First-principles data

Crystal & Symmetry & Functional & Remark & Highest optical phonon frequency at Γ [cm-1] \\
\hline
cesium tin fluoride (CsSnF3) & Pnma, No. 62 & r2SCAN & without LO-TO splitting & 485 \\
CaSn2P2 & P63/mmc & r2SCAN+rVV10 & has imaginary modes; without LO-TO splitting & 333 \\
delta-AuSn & P63/mmc & r2SCAN & without LO-TO splitting & 155 \\
rubidium samarium fluoride (RbSm3F10) & Fm-3m, No. 225 & r2SCAN & without LO-TO splitting & 491 \\
MoNiP8 & P-31c & r2SCAN & without LO-TO splitting & 453 \\
calcium bismuth oxide (CaBi2O5) & Pbca, No. 61 & r2SCAN & without LO-TO splitting & 631 \\
InB5O10H2 & C2, No. 5 & r2SCAN & without LO-TO splitting & 2085 \\
MgIn2B2O6 & P-1, No. 2 & r2SCAN & without LO-TO splitting & 1326 \\